{"compound": "amorphous In-Zn oxide (In:Zn = 1:3)", "system": "O atom (of a hydroxyl; neighbours Zn at 2.00 Å (which has 4 O), Zn at 2.17 Å (4 O), In at 2.33 Å (4 O); H at 0.977 Å; 0.98 Å from the defect) at interstitial H (charge -1; as a hydroxyl; nearest metals Zn at 2.4 Å, Zn at 2.5 Å, Zn at 2.6 Å, Zn at 2.6 Å and Zn at 2.7 Å)", "method": "r2SCAN ΔSCF", "remark": "a learned potential made the glass; it may ionize in a larger cell; metals trap two of the electrons, and in HSE06 such forms are almost never as stable as charge +1; without the cell's charged background, about 0.2 eV higher per unit of positive charge", "core-level O 1s binding-energy shift (relative to its element's mean in the defect-free film) [eV]": 0.85}
{"compound": "4H-carborundum", "system": "interstitial hydrogen atom paired with a native carbon interstitial (H_i–C_i), 4H polytype, charge +1, Cs symmetry, local vibrational mode: the 3rd highest of 6, a bend or wag of H across its bond to C", "method": "r²SCAN", "harmonic wavenumber [cm-1]": 1465, "harmonic wavenumber (¹³C in place of ¹²C at the defect's C) [cm-1]": 1457, "harmonic wavenumber (¹³C in place of ¹²C at a C 1.34 Å from the defect's C) [cm-1]": 1462}
{"compound": "amorphous InGaZnO4 with a low mass density of 5.24 g cm⁻³", "system": "Zn atom (bonded to 4 O; 3.40 Å from the defect) (the higher in coupling of 2 such) at interstitial H (charge -1; as a hydroxyl; nearest metals Zn at 2.4 Å, Zn at 2.4 Å, Ga at 2.7 Å, In at 3.0 Å and Zn at 3.4 Å)", "method": "LAK on r2SCAN geometries", "remark": "such values missed their lab check; a learned potential made the glass; metals trap two of the electrons, and in HSE06 such forms are almost never as stable as charge +1; includes a lasting rearrangement of the glass", "quadrupole coupling C_Q of ⁶⁷Zn [MHz]": 22.4}
{"compound": "isolated fluorine adatom on an unsupported 2H-MoSe2 monolayer", "method": "HSE06", "remark": "such sites, shapes and spins missed their lab check", "net spin moment (charge +1) [μB]": 0.0, "distance from the F atom to its nearest neighbour, Se (charge +1) [Å]": 1.75, "height of the F atom above the sheet's outer atomic plane (charge +1) [Å]": 1.50, "Bader charge of the F atom (charge +1) [e]": -0.61, "net spin moment (charge 0) [μB]": 1, "distance from the F atom to its nearest neighbour, Se (charge 0) [Å]": 1.96}
{"compound": "low quartz (silicon(IV) oxide)", "system": "interstitial hydrogen atom paired with a gallium substitutional on silicon (H_i–Ga_Si), charge +1, spin 1/2, about C1 symmetry, nucleus: Ga with 4 O at 1.74 to 1.92 Å, part of the defect, 1.91 Å from the atom with the most spin", "method": "r2SCAN on HSE06 geometries", "remark": "HSE06, which gave the structure, may spread the hole too far", "quadrupole coupling eQVzz/h of ⁶⁹Ga [MHz]": -51.0, "net spin on the atom (in its Voronoi cell) [electrons]": -0.008}
{"compound": "MgAu2Ga", "space_group": "P63/mmc", "system": "(0001) top surface, current along [11-20], single crystal with fully diffuse surfaces", "method": "r2SCAN + a Boltzmann size-effect model", "remark": "not checked against measurements; its bulk resistivity comes from a calculation that missed its lab check", "square-wire resistivity at 295 K (5 nm wide) [μΩ cm]": 27.8, "square-wire resistivity at 295 K (10 nm wide) [μΩ cm]": 17.0, "square-wire resistivity at 295 K (20 nm wide) [μΩ cm]": 11.6}
{"compound": "HI adsorbed on bare Ru(0001)", "system": "coverage 0.99 per nm², intact", "method": "r2SCAN+rVV10", "remark": "at best metastable, as a reacted form is lower in r2SCAN+rVV10", "deformation energy of the surface [eV]": 0.05, "deformation energy of the adsorbate [eV]": 0.01, "interaction energy of the deformed adsorbate and surface [eV]": -0.94, "nonlocal dispersion term of the adsorption energy [eV]": -0.29, "zero-point energy change on adsorption [eV]": 0.02, "highest harmonic wavenumber of the adsorbate [cm-1]": 2017}
{"compound": "CF3 on the Si(100)-(2×1):H surface, one H on every dimer atom", "system": "molecular adsorbate, areal density 0.85 nm⁻²", "method": "rev-vdW-DF2//r2SCAN+rVV10", "remark": "not checked against measurements; at best metastable, as a reacted form is lower in r2SCAN+rVV10; a bond of the surface opens", "adsorption energy (negative if bound) [eV]": -0.88}
{"compound": "ABC-type thermal ALD of Rh on Rh(211) (A = Rh(CH2CHCH2)(CO)2, B = O3, C = H2)", "system": "doses: 10 Pa for 2 s then 100 Pa for 10 s then 100 Pa for 10 s, with 5 s purges", "method": "a mean-field microkinetic model on optB88-vdW//rev-vdW-DF2 (worse than guessing on published processes)", "remark": "this model missed its lab check; every site acts as a step edge in the model; the precursor already loosens a ligand as it lands; the model has no sink for the precursor's carbon, so any that stays limits growth; self-limited growth", "net Rh growth per cycle (100 °C) [atoms/nm²]": 1.4, "net Rh growth per cycle (200 °C) [atoms/nm²]": 5.3, "net Rh growth per cycle (300 °C) [atoms/nm²]": 15}
{"compound": "gas-phase reaction Co(OAc)3 → Co(OAc)2 + OAc", "method": "ωB97M(2)//PBE0-D3(BJ)", "remark": "not checked against measurements; the functionals disagree widely", "bond dissociation enthalpy at 298 K [kJ/mol]": 288.3}
{"compound": "dissociative electron attachment to gas-phase AuO producing Au⁻ and O", "method": "ωB97M-V//ωB97X-D3(BJ)", "remark": "not checked against measurements; unsure, as CCSD(T) disagrees; includes a large, rough spin-orbit shift", "thermochemical threshold energy at 0 K [eV]": 0.29}
{"compound": "OH-terminated amorphous HfO2 (6.7 OH nm⁻²)", "system": "reaction [C4H9S]* + HfI4 → I* + [C4H9S]HfI3 at a full inhibitor layer of butanethiol (bound by BuSH + OH* → C4H9S* + H2O; 3.3 per nm²), A = 1.19 nm² per cell", "method": "HSE06-D3(BJ)//r2SCAN+rVV10", "remark": "not checked against measurements; in the adsorbed product the ligand only bridges to the surface; one patch of a glass that a learned potential made", "reaction energy (from the separated reactants to the adsorbed products) [eV]": -1.34}
{"compound": "Be-doped GaN in the planar-constrained layered hexagonal phase (6.25% cation substitution, compensating vacancies at 2.08% of N sites)", "system": "fully relaxed Ga45Be3N47 supercell, one special quasi-random structure", "method": "PBEsol", "remark": "not checked against measurements", "energy relative to the wurtzite phase [meV per formula unit]": 425.1}
{"compound": "amorphous phase of In-Ga-Zn-O with 2:1:1 cation stoichiometry", "system": "O atom (bonded to 1 In and 2 Ga; 2.75 Å from the defect) at interstitial H (charge +1; as a hydroxyl; nearest metals Zn at 2.3 Å, Zn at 2.3 Å, In at 2.6 Å, Ga at 2.8 Å and In at 3.0 Å)", "method": "LAK on r2SCAN geometries", "remark": "such values missed their lab check; a learned potential made the glass", "quadrupole coupling C_Q of ¹⁷O [MHz]": 3.68}
{"compound": "clean TiN(100)", "system": "O atom (bonded to C) of intact adsorbed CO, areal coverage of 0.86 per square nanometer", "method": "r2SCAN ΔSCF on r2SCAN+rVV10 geometries", "remark": "its lab check passed, but had no case like this", "core-level O 1s binding energy (from the Fermi level, calibrated to one measured line) [eV]": 533.08}
{"compound": "amorphous In-Ga oxide (In:Ga = 1:5)", "system": "Ga atom (bonded to 5 O; 3.82 Å from the defect) at interstitial H (charge -1; as H on metal; nearest metals Ga at 1.6 Å, Ga at 2.6 Å, Ga at 3.1 Å, Ga at 3.2 Å and Ga at 3.3 Å)", "method": "LAK on r2SCAN geometries", "remark": "such values missed their lab check; a learned potential made the glass; usually not the lowest form at this charge", "quadrupole coupling C_Q of ⁷¹Ga [MHz]": 11.8}
{"compound": "gas-phase dissociative ionization e⁻ + MoO(OMe)2 → MoO(OMe) + OCH3⁺ (rearranged) + 2 e⁻", "method": "PBE0-D3(BJ)//ωB97X-D3(BJ)", "remark": "not checked against measurements; a ground state's spin is unsure", "thermochemical threshold energy at 0 K [eV]": 10.93}
{"compound": "+2 charged peroxide defect (self-trapped holes) in amorphous indium gallium zinc oxide (In:Ga:Zn = 1:4:1)", "system": "charge +2, as a peroxide ion, with O bonded to Ga at 1.96 Å, In at 2.28 Å, and O bonded to In at 2.12 Å, In at 2.26 Å, In at 2.61 Å", "method": "r²SCAN", "remark": "a learned potential made the glass; the holes would rather be in the valence band", "O-O bond length [Å]": 1.528, "highest harmonic wavenumber of the defect's atoms, with the host held [cm-1]": 810, "mean Bader charge of that O [e]": -0.71}
{"compound": "gas-phase dissociation Mo(EtCp)(CO)2⁻ → Mo(CO)2 + EtCp⁻", "method": "ωB97M-V//ωB97X-D3(BJ)", "remark": "not checked against measurements; a ground state's spin is unsure", "dissociation energy at 0 K [eV]": 4.28}
{"compound": "polar orthorhombic ZrO2 with Ge substituting for 6.25% of the cations", "system": "lattice-matched to the polar phase's (001) plane under +1% biaxial strain, own minimum-energy orientation, cation disorder from a single Zr30Ge2O64 SQS", "method": "PBEsol", "remark": "not checked against measurements", "shortest edge of the pseudocubic cell [Å]": 5.007, "middle edge of the pseudocubic cell [Å]": 5.083, "longest edge of the pseudocubic cell [Å]": 5.332}
{"compound": "O vacancy near an interface of the Hf0.5Zr0.5O2/SiO2/Si(001) stack", "system": "0.9 Å into the amorphous SiO2 from interface 2, the first interface of SiO2 with Hf0.5Zr0.5O2, total charge +1, reaction: H in the O vacancy → the vacancy + H on a nearby anion", "method": "r2SCAN + transition-state theory with a kT/h prefactor", "remark": "one path at one site in one model; not checked against measurements", "log10 of the zero-point-corrected forward rate per second (at 125 °C)": -24.7, "log10 of the zero-point-corrected forward rate per second (at 400 °C)": -9.1, "log10 of the zero-point-corrected reverse rate per second (at 125 °C)": 3.5, "log10 of the zero-point-corrected reverse rate per second (at 400 °C)": 7.6}
{"compound": "zinc-blende SiGe", "space_group": "F-43m", "system": "vacancy of Si, an ordered alloy, charge -2, spin 1, about C3v symmetry, nucleus: Ge with 4 Si at 2.40 to 2.41 Å, 4.1 Å from the atom with the most spin, mean of 3 alike", "method": "DD-PBE0 on HSE06 geometries", "remark": "the ground state is unsure", "net spin on the atom (in its Voronoi cell) [electrons]": 0.024}
{"compound": "Si32C16O48H32 model of organosilicate glass (SiCOH) in which one bridge in four is CH2", "system": "one NO molecule, at one cell's bottleneck, in a ring of 10 Si, 3 C and 7 O atoms, centred 1.62 Å from the nearest atom of the undisturbed glass, closest contact O to H 2.10 Å, at the transition state", "method": "r2SCAN+rVV10", "remark": "the glass is a bond-switching model; the search can miss sites where the gas takes an electron or reacts", "harmonic wavenumber of the guest with the glass held still (highest mode) [cm-1]": 1940, "harmonic wavenumber of the guest with the glass held still (2nd highest mode) [cm-1]": 290, "harmonic wavenumber of the guest with the glass held still (3rd highest mode) [cm-1]": 240, "harmonic wavenumber of the guest with the glass held still (4th highest mode) [cm-1]": 150, "harmonic wavenumber of the guest with the glass held still (5th highest mode) [cm-1]": 140}
{"compound": "amorphous In-Ga-Zn oxide (In:Ga:Zn = 3:1:1)", "system": "O atom (bonded to 3 In and 1 Zn; 3.36 Å from the defect) at an O vacancy holding two H (charge +2; as one H on metal and a hydroxyl; the missing O was bonded to 2 In and 2 Zn; nearest metals In at 2.0 Å, Zn at 2.2 Å, In at 2.4 Å, Zn at 2.7 Å and Zn at 3.1 Å)", "method": "LAK on r2SCAN geometries", "remark": "such values missed their lab check; a learned potential made the glass; the sign means little, as η is near 1", "quadrupole coupling C_Q of ¹⁷O [MHz]": -1.99}